Q: What does HSE06 give for AgCd2SbSe4 (space group Cm)?
A: The avg. NN distance at the Sb site (4 neighbors) is 2.765 Å.

Task: estimate the r2SCAN result for Al₆AsSb₅ (space group Cm, #8).
Answer: avg. NN distance at the Sb site (4 neighbors) 2.670 Å